Simulation summary

At the HSE06 ΔSCF level, an O atom (bonded to 1 Si at 1.67 Å and 2 In at 2.09 to 2.24 Å; 2.7 Å from the defect's centre; 0.3 Å into the amorphous SiO2 from the interface) at an O vacancy with added 2 F (charge 0; 1.3 Å into the amorphous InGaZnO4 from the interface) in a stack of amorphous SiO2 on amorphous InGaZnO4 (remark: atoms' shifts narrowly missed their lab check; one small model of the interface) shows a change in the same atom's O 1s binding energy on introducing the defect of 0.41 eV. According to PBE0-D3(BJ)//ωB97X-D3(BJ), the gas-phase dissociation PH(tBu) → P(tBu) + H (remark: not checked against measurements) has a bond cleavage energy at 0 K of 3.15 eV. According to r2SCAN+rVV10, tetragonal WSi2 has a change in equilibrium volume relative to rev-vdW-DF2 of -2.1 %. At the r2SCAN+rVV10 level, an m-Hf0.5Zr0.5O2 (010) slab in vacuum (P21/c, 6 cation layers) (Hf and Zr in alternate planes, with 1 × (3 O replaced by 2 N) on each face per 27 Å² cell) (remark: not checked against measurements) shows a surface stress fxx (x along the 5.11 Å cell edge, tensile > 0) of -3.31 N/m, a surface stress ⊥ 5.11 Å cell edge (+ tensile, − compressive) of -0.75 N/m and an absolute value of the shear surface stress τxy with x parallel to the 5.11 Å lattice vector of 1.95 N/m. At the ωB97M-V//ωB97X-D3(BJ) level, NBr⁺ formation from gaseous NClBr⁺ by neutral loss of Cl (remark: not checked against measurements) shows a fragmentation energy at 0 K of 2.77 eV. According to r2SCAN+rVV10, scandium-doped wurtzite GaN (41.7% of cation sites) ((0001) film at +3% biaxial strain, one quasi-random Ga28Sc20N48 cell) has a mean BEC of Ga perpendicular to c of 2.78 e, an average Born effective charge of Ga along the c axis of 2.90 e, a mean BEC of Sc perpendicular to c of 3.03 e, an average Born effective charge of Sc along the c axis of 3.45 e, a mean BEC of N perpendicular to c of -2.89 e and an average Born effective charge of N along the c axis of -3.13 e. At the PBE0-D3(BJ)//ωB97X-D3(BJ) level, the gas-phase ion-pair formation e⁻ + AlCl2(hfac) → AlCl2⁺ + hfac⁻ + e⁻ (hfac: hexafluoroacetylacetonato) (remark: not checked against measurements) shows a thermochemical threshold at 0 K of 9.71 eV. At the r2SCAN+rVV10 level, propane adsorbed on hydroxylated α-Al2O3(0001), with 15.3 bridging OH per nm² (coverage 0.73 per nm², intact) (remark: not checked against measurements) shows an adsorption energy, defined as E(adsorbate/surface) − E(surface) − E(free adsorbate) of -0.34 eV.